{"formula": "intermetallic SrCu4Sn2", "sg": "I4/mcm", "case": "+2.4% (001) biaxial strain", "xc": "r²SCAN", "strain normal to the (001) plane [%]": -1.002}
{"formula": "scheelite-type NaO4I", "case": "-0.5% (001) biaxial strain", "xc": "GGA-PBEsol", "strain normal to the (001) plane [%]": 0.384}
{"formula": "intermetallic Mn8Co10NiPd", "sg": "I4/mmm", "case": "+1.2% (001) biaxial strain", "xc": "GGA-PBEsol", "strain normal to the (001) plane [%]": -1.406}
{"formula": "zircon-type LuVO4", "sg": "I41/amd", "case": "+3% (001) biaxial strain", "xc": "HSE", "strain normal to the (001) plane [%]": -1.478}